First-principles data

Formula & Case & Theory & Remark & q$_{stable}$ at E$_F$ = E$_V$(monolayer MoS$_2$) [e] & Lowest-energy charge state when the Fermi level is at the conduction band edge of the MoS$_2$ monolayer [e] \\
\hline
O vacancy near the interface between amorphous SiO$_2$ and monolayer MoS$_2$, SiO$_2$ on top & 7.3 Å into the amorphous SiO2 from interface 2, at a site bonded to 2 Si & HISS & one site in one model; shallow levels aren't counted & 2 & 0.00 \\